Calculated properties

## amorphous multicomponent oxide with In, Ga and Zn cations in a mole ratio of 3:2:1, In atom (with a share of the trapped electrons; neighbours O at 2.12, 2.12, 2.17 and 2.45 Å; nearest metal In at 2.90 Å; 1.69 Å from the defect) at an O vacancy with one H 2.8 Å away (charge -1; as H on metal; the missing O was bonded to 4 In; the metals nearest to the vacant site are In at 1.7 Å, In at 2.0 Å, In at 2.2 Å, In at 2.4 Å and Ga at 3.4 Å)
HSE06 ΔSCF on r²SCAN geometries results
remark: not checked against measurements; a learned potential made the glass; it may ionize in a larger cell; metals trap two of the electrons, and in HSE06 such forms are almost never as stable as charge +1; without the cell's charged background, about 0.2 eV higher per unit of positive charge
core-level In 3d binding-energy shift (relative to its element's mean in the defect-free film): -0.75 eV

## HfO2 (amorphous, 6.7 surface F per nm²), O atom (bonded to H and C; donating an H bond to F) of intact adsorbed HCOOH, adsorbed at a surface density of 0.84 × 10¹⁴ per cm²
r²SCAN ΔSCF on r²SCAN+rVV10 geometries results
remark: not checked against measurements; one small patch, and a learned potential made the glass; the surface is metastable, as it has a lower form; at best metastable, as a reacted form is lower; a bond of the surface opens
initial-state part of the O 1s shift (relative to O bonded to H and C in gaseous HCOOH): 0.86 eV

## reaction Ta(N(CH3)2)2* → Ta(N(CH3)2)* + N(CH3)2* on Al-terminated Al3Ta(110) precovered with 17.2 Al per nm², A = 1.4 nm²
optB88-vdW//rev-vdW-DF2 results
remark: the same calculation in rev-vdW-DF2 missed its lab check on clean surfaces' barriers; the surface itself rearranges; an adsorbed state may be short-lived; a lower path, on which other bonds change too, may exist
reverse activation barrier from the separately adsorbed products: 1.09 eV

## silicon (Si), Be at an interstitial site, charge +1, spin 1/2, about D3d symmetry, nucleus: Si with 4 Si at 2.35 to 2.36 Å, 3.56 Å from the atom with the most spin, mean of 2 alike
HSE06 results
net spin on the atom (in its Voronoi cell): 0.012 electrons
net s spin on the atom (in its PAW sphere): 0.005 electrons
net p spin on the atom (in its PAW sphere): -0.001 electrons
net d spin on the atom (in its PAW sphere): 0.001 electrons

## bare monoclinic ZrO2(001), etch step *Zr + *OH + HCl(g) → *Zr-Cl + H2O(g) (HCl turning OH into H2O; once the site has reacted with 1 HCl), 1.07 nm² cell
rev-vdW-DF2//r²SCAN+rVV10 results
remark: not checked against measurements; the reference surface relaxed to a lower form; the surface is metastable, as it has a lower form
adsorption energy before reaction (negative if bound): -0.54 eV
reaction energy (from the separated reactants to the separated products): -0.12 eV
reaction energy (from the separated reactants to the adsorbed products, before desorption): -0.21 eV

## pristine Cu2O(111), Zn atom (in C2H5Zn; bonded to C, and to 2 O and Cu of the surface) of reacted ZnEt2 (split into C2H5Zn (on Cu and O) and C2H5O (with O from the slab, with no bond to the surface)), adsorbed at a surface density of 0.81 × 10¹⁴ per cm²
r²SCAN on r²SCAN+rVV10 geometries results
remark: another termination may be more stable; the surface is metastable, as it has a lower form; includes a rearrangement of the slab; other products may be lower
Bader charge of Zn (ground state): 1.00 e
Bader charge of Zn (with the core hole, counting its charge): 1.52 e
adsorbate's gain of Bader electrons with the core hole (which overstates the charge transfer): 0.28

## ZrO2:Nd (Pca2₁, 6.25% cation-site substitution, 1.56% of O sites vacant for charge balance), coherent with the (001) plane of the polar phase at +2% biaxial strain, in its own most stable orientation, one SQS supercell (Zr30Nd2O63)
r²SCAN+rVV10 results
mean Bader charge of Nd: 2.21 e
mean Bader charge of Zr: 2.68 e
mean Bader charge of O: -1.35 e

## Al(CH3)F(ads) → Al(CH3)(ads) + F(ads) on the Rh(100) surface
r²SCAN+rVV10//rev-vdW-DF2 results
remark: the same calculation in rev-vdW-DF2 missed its lab check
activation barrier from the adsorbed reactant: 1.17 eV

## orthorhombic antipolar HfO2 (space group No. 61, Pbca) containing yttrium on 6.25% and niobium on 6.25% of its cation sites, coherent with the (001) plane of the polar phase at +2% biaxial strain, in its own most stable orientation, one SQS supercell (Hf28Y2Nb2O64)
PBEsol results
remark: not checked against measurements
energy relative to the polar Pca21 film: -19.7 meV per formula unit

## theta-alumina, Fe on the Al site adjacent to a vacant Al site, at the lowest point of the migration energy curve
PBEsol results
remark: a rival form or path lies close; not checked against measurements
relaxation volume (charge -3, Fermi level at the valence band top): 5.9 Å³
relaxation volume (charge -3, Fermi level at the conduction band bottom): -15.7 Å³

## Si-O bond breaking by F⁻(aq) in SiO2 modeled as a SiF3-OSiH3 cluster, with 6 extra explicit water molecules and 1 M etchant, via an associative route
ωB97M-V/SMD//B3LYP-D4 results
remark: this method missed its lab check
gas-phase electronic part of the Gibbs energy barrier at 25 °C: -17.5 kJ/mol
continuum solvation part of the Gibbs energy barrier at 25 °C: 52.9 kJ/mol
zero-point part of the Gibbs energy barrier at 25 °C: -3.0 kJ/mol
thermal enthalpy part of the Gibbs energy barrier at 25 °C: -0.1 kJ/mol
entropic (-TΔS) part of the Gibbs energy barrier at 25 °C: -1.5 kJ/mol

## α-quartz SiO2(10-10) with 7.6 vicinal silanols per nm², band of the Si-O stretch of OH bonded to Si (mixed with the motion of the slab's own bonds; the highest in wavenumber of 3 such; one mode per cell) at the reacting site after the step O-H* + HfCl4 → O-HfCl3* + HCl, simulation cell of 1.3 nm²
PBEsol results
remark: not checked against measurements; the product may have lower forms
infrared intensity (per cell, field normal to the surface): 63 km/mol

## In-Zn-O in the amorphous phase (In:Zn at. ratio 2:1), O atom (bonded to 3 In; 1.95 Å from the defect) at interstitial H (charge +1; as a hydroxyl; nearest metals In at 2.7 Å, In at 2.8 Å, Zn at 2.8 Å, In at 2.9 Å and In at 3.1 Å)
r2SCAN results
remark: not checked against measurements; a learned potential made the glass; without the cell's charged background, about 0.2 eV higher per unit of positive charge; with the core hole its sign may differ
initial-state O 1s binding-energy shift (relative to its element's mean in the defect-free film): 0.04 eV
initial-state O 1s binding-energy shift (relative to the same atom without the defect): 0.18 eV

## adsorbate-free Ru (0001) facet, O atom (bonded to H and C, and to Ru of the surface; donating an H bond to O) of intact adsorbed 2,2,6,6-tetramethyl-3,5-heptanedione (enol), adsorbed at a surface density of 0.63 × 10¹⁴ per cm²
RPBE ΔSCF on r²SCAN+rVV10 geometries results
remark: not checked against measurements
core-level O 1s binding-energy shift (relative to O bonded to H and C in gaseous Hthd, after adding the adsorbate-free surface's work function): -1.33 eV

## niobium disilicide (NbSi2) (P6222), C at an interstitial site
PBEsol results
remark: not checked against measurements
formation energy relative to that of C's most stable site (extreme Si-rich limit, where a native defect costs no energy): 0.54 eV

## ZrSiO4 (amorphous), reaction Zr-O + NH3 → Zr-NH2 + H-O of one molecule with one Zr-O bond, lowest value found among bonds of this type
PBE0-D3(BJ) on r²SCAN+rVV10 geometries results
remark: the same calculation in r2SCAN+rVV10 missed its lab check on reaction energies; a learned potential made the glass; the search is unsure in glasses with a metal; the attacked bond doesn't fully break
reaction energy (from the free gas and the empty glass, negative if favourable): -0.93 eV

## amorphous Ga-Zn oxide (Ga:Zn = 1:2), O atom (bonded to 2 Ga and 1 Zn; to 3 Ga without the defect; 1.59 Å from the defect) at an O vacancy (charge +2; the missing O was bonded to 1 Ga and 2 Zn; nearest metals Zn at 2.0 Å, Ga at 2.0 Å, Zn at 2.2 Å, Ga at 3.2 Å and Zn at 3.2 Å)
r2SCAN results
remark: not checked against measurements; a learned potential made the glass; includes a lasting rearrangement of the glass; without the cell's charged background, about 0.2 eV higher per unit of positive charge; with the core hole its sign may differ
initial-state O 1s binding-energy shift (relative to its element's mean in the defect-free film): 0.13 eV
initial-state O 1s binding-energy shift (relative to the same atom without the defect): 0.32 eV

## nickel monosilicide (NiSi) (Pnma), As_Si-H_i pair, MnP prototype, 96-site supercell, pair distance 2.15 Å, 2 common host neighbours, H coordinated by 3 Ni and 1 Si
r2SCAN results
remark: not checked against measurements
binding energy (positive if they attract): -0.113 eV

## 3C-silicon carbide, Ag on the Si site, 3C polytype, charge +1, spin 1, about C3v symmetry, nucleus: C with 4 Si at 1.88 to 1.89 Å, 2.91 Å from the atom with the most spin, mean of 6 alike
DD-PBE0 on HSE06 geometries results
isotropic ¹³C hyperfine coupling a: 6.60 MHz
axial ¹³C hyperfine coupling b (A∥ = a + 2b): 2.31 MHz
net spin on the atom (in its Voronoi cell): 0.041 electrons

## single Re atom on free-standing ML 1H-MoSe2 with a pair of nearest-neighbour vacant Se columns
rev-vdW-DF2 on r²SCAN+rVV10 geometries results
remark: the same calculation in r2SCAN+rVV10 missed its lab check; the saddle is unconfirmed
energy relative to the free atom (at the transition state for passing through): -5.67 eV
energy relative to an adatom on the pristine sheet (at the transition state for passing through): -4.27 eV

## Hf0.25Zr0.75O2:Sc (Pca2₁, 12.5% cation-site substitution, 3.12% of O sites vacant for charge balance), zero stress, single Zr21Hf7Sc4O62 SQS, homogeneous polarization switching via Pbcm, O ions crossing the cation planes
PBEsol results
remark: the same calculation in r2SCAN+rVV10 missed its lab check; real films switch at far lower fields
intrinsic coercive field from the path's steepest slope (forward): 17.7 MV/cm
intrinsic coercive field from the path's steepest slope (backward): 19.0 MV/cm

## gallium nitride (GaN), Mn on the Ga site adjacent to F at an interstitial site, charge 0, spin 3/2, about Cs symmetry, nucleus: Ga with 4 N at 1.93 to 1.94 Å, 3.26 Å from the atom with the most spin, mean of 2 alike
DD-PBE0 on HSE06 geometries results
quadrupole coupling eQVzz/h of ⁶⁹Ga: 4.46 MHz
net spin on the atom (in its Voronoi cell): 0.009 electrons

## In-Ga-O in the amorphous phase (In:Ga at. ratio 3:1), nearest metal to an H on metal at an O vacancy holding two H (charge +2)
HSE06 on r²SCAN geometries results
remark: such values missed their lab check; a learned potential made the glass; some sites include a lasting rearrangement of the glass
size of the quadrupole coupling C_Q of ⁷¹Ga (mean over 5 sites where that is Ga): 17.2 MHz
size of the quadrupole coupling C_Q of ⁷¹Ga (lowest of 5 sites where that is Ga): 12.0 MHz
size of the quadrupole coupling C_Q of ⁷¹Ga (highest of 5 sites where that is Ga): 20.4 MHz
scatter (1σ) of the size of the quadrupole coupling C_Q of ⁷¹Ga (over 5 sites where that is Ga): 3.3 MHz

## the aqueous conversion of [RuO2(H2PO4)(OH)(H2O)] (trigonal bipyramidal, singlet, ligand bound by 1 phosphoryl O, protonated at phosphoryl O ×2) to [RuO2(H2PO4)(OH)(H2O)] (trigonal bipyramidal, triplet, ligand bound by 1 phosphoryl O, protonated at phosphoryl O ×2), ligand, in any protonation state: phosphate
ωB97M-V/SMD//B3LYP-D4 with 12 explicit outer waters and a learned potential's vibrations results
remark: not checked against measurements; unsure by about 10 kJ/mol; a closed shell was kept, though an open one is lower
standard Gibbs energy change at 25 °C: 1.0 kJ/mol

## ordered Hf0.5Zr0.5O2 (Pc), Ga on the Hf site adjacent to La on the Hf site, polar orthorhombic phase, Hf and Zr in alternate (001) planes, charge -1, spin 1/2, about C1 symmetry, nucleus: Hf with 7 O at 2.07 to 2.19 Å, 2.13 Å from the atom with the most spin
HSE06 results
remark: this charge is never the stable one; the isotropic part lacks core polarization
principal ¹⁷⁷Hf hyperfine value (smallest in size): -11.3 MHz
principal ¹⁷⁷Hf hyperfine value (middle in size): -11.6 MHz
principal ¹⁷⁷Hf hyperfine value (largest in size): -12.6 MHz

## a-InGaZnO4, O atom (neighbours Ga at 1.85 Å (which has 4 O), Zn at 2.07 Å (5 O), Zn at 2.12 Å (5 O), In at 2.18 Å (6 O)), quenched, defect-free, sample ID 6, 1 eV broadening applied, energy calibrant: measured ZnO peak
LAK with a full core hole on r²SCAN geometries results
remark: such values missed their lab check; a learned potential made the glass
onset of the O K-edge absorption (where the cross-section reaches 0.25 Mb): 532.57 eV
centroid of the O K-edge absorption (over 528 to 548 eV): 538.39 eV
peak energy of the O K-edge absorption (1st of 2 peaks): 534.5 eV
peak energy of the O K-edge absorption (2nd of 2 peaks): 538.7 eV

## aqueous conversion of [CeF3(OH)(H2O)3] (pentagonal bipyramidal, singlet) to [CeF3(OH)(H2O)] (trigonal bipyramidal, singlet), balanced with H2O(l)
LC-ωPBE-D3(BJ)/SMD//B3LYP-D4 with no outer waters results
remark: not checked against measurements
standard Gibbs energy change at 25 °C: -5.1 kJ/mol

## O vacancy with added NH near the interface of amorphous Al2O3 on ZnO(11-20), distance from interface 1 into the amorphous Al2O3: 0.5 Å
HISS results
remark: one site in one model; shallow levels aren't counted; its depth differs with its charge
stable charge with the Fermi level at the VBM of ZnO: 2 e
stable charge with the Fermi level at the CBM of ZnO: 0.00 e

## Aurivillius-phase SrBi2Ta2O9 (Cmc21), interstitial Au
HSE06 results
remark: a lower state may be missing; spin-orbit coupling matters here, and is left out; less sure for a partly filled d or f shell; an unsure finite-size correction; the host's gap is unsure; this method missed its lab check
transition level above valence band (+5/+3): 0.85 eV
transition level below conduction band (+5/+3): 2.91 eV

## diffusion of W atoms along the Σ5 (210) symmetric tilt grain boundary ([001] tilt axis) in bcc Mo
RPBE results
remark: the same calculation in r2SCAN missed its lab check; may depend on the cell's width
segregation energy from its most stable site in bulk Mo (negative if bound): -0.01 eV

## anatase titanium dioxide, Al on the Ti site, N↑ − N↓ equivalent to 1 μB at q = 0 and 0 μB at q = -1
DD-r²SCAN results
remark: the same atoms are lower as another defect
mass-weighted displacement ΔQ between the charge states (0/-1): 2.25 amu^½ Å
largest displacement of an atom between the charge states (0/-1): 0.21 Å

## pristine MgO(100), surface Mg atom (bonded to 5 O, and to O of the adsorbate; 0.1 Å above the adsorbate-free surface's top heavy atom; one of 4 alike) beside intact adsorbed Ti(OiPr)4, adsorbed at a surface density of 0.57 × 10¹⁴ per cm²
HSE06 ΔSCF on r²SCAN+rVV10 geometries results
remark: its lab check passed, but had no case like this
core-level Mg 2p3/2 binding-energy shift (relative to the substrate's own line): 0.66 eV